Q: What does r2SCAN+rVV10 give for Tb₂O₂Te(101) deposited on Si(100), fit 4?
A: The ideal work of separation is 1.03 J/m2, the shortest nearest-neighbour distance across the interface is 1.71 Å and the interface dipole barrier is -2.77 eV.